DFT results

orthorhombic LaNi4Si(130) surface (No. 65), without spin polarization
functional: r²SCAN
E_surf: 1.74 J/m2

W17Mo3S38 (Imm2)
functional: r2SCAN+rVV10
average volume per atom: 18.7 Å³ per atom

monoclinic Bi3GeVMoO12 (No. 3)
functional: r²SCAN
net magnetic moment μ: 0.00 μ_B/atom

monoclinic Nb2Mo3O14 (No. 5)
functional: HSE06
theoretical direct band gap: 4.14 eV
density: 2.81 g/cm3

orthorhombic IrVO4(010) surface (No. 63), on: cation
functional: r2SCAN+U
Ead of H2O on a metal(loid) cation: -0.46 eV
Ead of NH3 on a metal(loid) cation: -0.73 eV
H2O adsorption energy minus NH3 adsorption energy on a metal/metalloid cation: 0.27 eV

Zr24IrO47 (P1)
functional: r²SCAN
net magnetic moment μ: 0.00 μ_B/atom

cubic Zr3Ni3Sb4 (No. 220)
functional: HSE06
theoretical direct band gap: 0.88 eV

monoclinic Tl3LuIn2Se6(131) surface (No. 12)
functional: r2SCAN+rVV10
E_surf: 0.40 J/m2

orthorhombic Bi(OH)2F (No. 59)
functional: HSE06
theoretical direct band gap: 3.51 eV

triclinic CuMgWMoO8 (No. 2)
functional: HSE06
theoretical bandgap: 3.24 eV

orthorhombic BeSi4O9 (No. 37)
functional: a search for surface states (r2SCAN)
theoretical part of the energy gap Eg taken up by surface states: 0.50 eV
theoretical extent of occupied surface states into the band gap: 0.37 eV
theoretical extension of empty surface states into the gap from the conduction band edge: 0.13 eV

rhombohedral RbSmS2 (No. 166), start: r²SCAN
functional: G0W0 from r2SCAN
remark: 4f levels left out
minimum direct gap from r²SCAN-based G₀W₀: 4.55 eV
Eg,dir − Eg (G0W0 on r2SCAN): 0.55 eV

3C-SiC, start: r²SCAN, carriers: holes
functional: G0W0 from r2SCAN, with spin-orbit coupling where it matters, averaged at 300 K, over all directions
average effective mass of holes in one-shot GW: 0.67 m_e
experimental value: hole mass 0.45 m_e (3C)

monoclinic Li8Ba3Ca3Si4N12 (No. 3)
functional: r2SCAN+rVV10
ΔHf: -1.10 eV atom⁻¹

Cs3BS3 (P21/c)
functional: r²SCAN
ΔHf: -1.24 eV atom⁻¹

tetragonal CdGa2SiAs4(001) surface (No. 121)
functional: r2SCAN+rVV10
E_surf: 0.95 J/m2